BiSbSeTe2, two-dimensional (2D) nanosheet by hybrid DFT (HSE06) (remark: doubtful) -> electron affinity 4.83 eV
tetragonal ordered Ba0.5Ca0.5GeO3 (space group P4/mmm) by DFT (PBE) -> density of states within about 0.2 eV of the Fermi level 0.019 states/eV per atom